Calculated properties

We ran DFT (PBE) on AsGaInP (space group R3m) and found that its lowest optical phonon at the zone centre (negative if imaginary) is 56.10 cm⁻¹.